Calculated properties

[PBEsol] monoclinic ordered MgSn₀.₅Ge₀.₅O₃ (Cm, No. 8), (100) in-plane biaxial strain of -0.5%: cell length a = 12.86 Å, lattice parameter b = 3.133 Å, cell parameter along the c axis = 5.965 Å, crystal density = 4.740 g/cm3, average nearest-neighbor distance = 1.869 Å, minimum first-shell coordination distance d_min of Ge = 1.715 Å
[r2SCAN] orthorhombic Sr₃CoTaO₇ (Aea2, No. 41): magnetic moment = 0.00 Bohr magnetons per atom
[PBE] tetragonal Sr₃HfMn₂O₉ (P4/mmm, No. 123) (remark: not the ground state): maximum local spin moment = 2.711 μ_B
[PBE] tetragonal TiMoN (I4₁md, No. 109): density of states within about 0.2 eV of the Fermi energy = 0.814 states/eV per atom
[BLYP] In (Im-3m), -1% uniaxial strain along [111]: density of states within about 0.2 eV of the Fermi energy = 0.529 states/eV per atom, mean Fermi velocity ⟨vF⟩ = 12.10 10⁵ m/s, energy relative to the unstrained structure = -0.072 meV/atom, uniaxial tensile stress (negative in compression) = 0.039 GPa
[r2SCAN] RuNi3Si4 (Pm), +1% biaxial strain in the (001) plane, other dimensions held: density of states within about 0.2 eV of the Fermi energy = 0.216 states/eV per atom
[PET-OMAD-S (machine-learned potential)] rhombohedral AlInO₃ (R3c, No. 161), (0001) in-plane biaxial strain of +1.6%: mean atomic volume = 10.4 A^3/atom
[LDA] trigonal ordered Sn₀.₂Si₀.₈C (P3m1, No. 156), (0001) in-plane biaxial strain of +1.6%: theoretical E_gap = 0.93 eV
[MACE-MPA-0 (machine-learned potential)] In2Ga2SiO8 (C2/m): ΔHf = -2.03 eV/atom
[PBEsol] cubic Tl₂SiF₆ (Fm3̄m, No. 225), (111) in-plane biaxial strain of -3%: theoretical smallest valence-to-conduction band gap at the same k-point = 4.771 eV
[PBE+D3(BJ)] tetragonal SnZnO₂ (P4mm, No. 99) (remark: doubtful): me* = 0.32 mₑ
[SevenNet-l3i5 (machine-learned potential)] monoclinic La₂YLuO₆ (Cm, No. 8): mean atomic volume = 15.2 A^3/atom